crystal & symmetry & case & theory & theoretical energy band gap [eV] \\
\hline
germanium(II) fluoride & P2_12_12_1 & +1% biaxial strain in the (100) plane & HSE06@PBE & 5.15 \\
tetragonal PbTiO3 & P4mm & +2.4% biaxial strain in the (001) plane, other dimensions held & GW (G0W0@LDA) & 3.25 \\
In5AlN6 & P-4m2 & - & DFT-HSE06 & 0.98 \\
KBa4Sb3O & I4/mcm & -1.5% biaxial strain in the (010) plane & DFT-PBE & 1.03 \\
Cu6AlGe & Pmm2 & +2% biaxial strain in the (100) plane, other dimensions held & DFT-PBEsol & 0.00 \\
KBe2BO3F2 & R32 & at 5 GPa & HSE06@PBE & 9.37 \\
TiTa8AlC6 & P-6m2 & - & DFT-PBE & 0.00 \\
Li2TaNbO6 & C2/m & - & HSE06@PBE & 5.76 \\
manganous chloride & C2/m & - & vdW-DF-cx & 1.83 \\
Ti6CN5 & P2/m & +3.38% shear strain between [010] and [100] & DFT (LDA) & 0.00 \\
vanadous chloride & C2/m & - & DFT-HSE06 & 4.13 \\
MgCd2S2Se & P3m1 & -2.4% biaxial strain in the (11-20) plane, other dimensions held & HSE06@PBE & 2.08 \\